Calculated properties

Q: What does scalar-relativistic r2SCAN give for an isolated system of one neutral mercury atom and one neutral bismuth atom (lowest potential curve found, separated-atom asymptote set to zero) (remark: not checked against measurements; lacks spin-orbit coupling, which matters here)?
A: The interaction energy (1.2 Å apart) is 179.8 eV, the interaction energy (1.3 Å apart) is 118.1 eV, the interaction energy (1.4 Å apart) is 77.19 eV, the interaction energy (1.5 Å apart) is 50.62 eV, the interaction energy (1.6 Å apart) is 33.26 eV and the interaction energy (1.8 Å apart) is 14.32 eV.

Task: estimate the scalar-relativistic Hartree-Fock result for an isolated system of one neutral beryllium atom and one neutral rhodium atom (lowest potential curve found, separated-atom asymptote set to zero) (remark: not checked against measurements).
Answer: interaction energy (1.5 Å apart) 2.212 eV and interaction energy (1.6 Å apart) 1.117 eV

Q: What does scalar-relativistic PBE0 give for an isolated system of one neutral phosphorus atom and one neutral thallium atom (lowest potential curve found, separated-atom asymptote set to zero) (remark: not checked against measurements; lacks spin-orbit coupling, which matters here)?
A: The interaction energy (1 Å apart) is 139.8 eV, the interaction energy (1.1 Å apart) is 89.26 eV, the interaction energy (1.2 Å apart) is 57.82 eV, the interaction energy (1.3 Å apart) is 37.63 eV, the interaction energy (1.4 Å apart) is 24.33 eV and the interaction energy (1.5 Å apart) is 15.45 eV.

Q: What does scalar-relativistic r2SCAN give for an isolated system of one neutral helium atom and one neutral mercury atom (lowest potential curve found, separated-atom asymptote set to zero) (remark: not checked against measurements)?
A: The interaction energy (2.4 Å apart) is 0.268 eV, the interaction energy (2.6 Å apart) is 0.144 eV, the interaction energy (2.8 Å apart) is 0.077 eV and the interaction energy (3 Å apart) is 0.040 eV.

Task: estimate the scalar-relativistic LDA result for an isolated system of one neutral xenon atom and one neutral gold atom (lowest potential curve found, separated-atom asymptote set to zero) (remark: not checked against measurements).
Answer: interaction energy (0.9 Å apart) 556.7 eV, interaction energy (1 Å apart) 351.4 eV, interaction energy (1.1 Å apart) 223.3 eV, interaction energy (1.2 Å apart) 143.0 eV, interaction energy (1.3 Å apart) 92.37 eV and interaction energy (1.4 Å apart) 60.02 eV

Task: estimate the scalar-relativistic MP2 result for an isolated system of one neutral phosphorus atom and one neutral scandium atom (lowest potential curve found, separated-atom asymptote set to zero) (remark: not checked against measurements).
Answer: interaction energy (1.1 Å apart) 47.25 eV, interaction energy (1.2 Å apart) 29.85 eV, interaction energy (1.4 Å apart) 12.29 eV, interaction energy (1.5 Å apart) 7.440 eV, interaction energy (1.6 Å apart) 4.079 eV and interaction energy (1.8 Å apart) -0.727 eV

Q: What does scalar-relativistic ωB97M-V give for an isolated system of one neutral cobalt atom and one neutral lead atom (lowest potential curve found, separated-atom asymptote set to zero) (remark: not checked against measurements; lacks spin-orbit coupling, which matters here)?
A: The interaction energy (1 Å apart) is 190.6 eV, the interaction energy (1.1 Å apart) is 122.9 eV, the interaction energy (1.2 Å apart) is 79.50 eV, the interaction energy (1.3 Å apart) is 51.51 eV, the interaction energy (1.4 Å apart) is 33.42 eV and the interaction energy (1.5 Å apart) is 21.57 eV.

Task: estimate the scalar-relativistic LDA result for a pair of neutral Co atoms in vacuum (lowest potential curve found, separated-atom asymptote set to zero) (remark: not checked against measurements).
Answer: interaction energy (2 Å apart) -4.097 eV